DFT results

When a K substitutional on Zr (site 1 of 4) in trigonal Zr5Te6 (P-3m1) (1/15 substitution) is calculated with vdW-DF-cx, the N(E) within ~0.4 eV of EF is 0.727 states/eV per atom. When a Ge substitutional on Si in wurtzite-stannite MgCu2SiSe4 (1/4 substitution) is calculated with HSE06, the a is 8.004 Å, the lattice parameter b is 6.854 Å, the c is 6.552 Å, the average distance from the dopant site to its 4 nearest neighbors is 2.375 Å and the relative change in mean atomic volume is 0.745 %. When a neutral Ba vacancy in Ba2SrTi3O9 (Cmm2) (30-atom cell) is calculated with HSE06, the computed maximum gap around the Fermi energy is 3.321 eV and the computed gap between the highest occupied and lowest unoccupied levels is 0.000 eV. When the (100) facet of orthorhombic Cd5S2Te3 (Imm2) (film thickness 8.8 Å) is calculated with GAM, the ionization energy is 5.51 eV.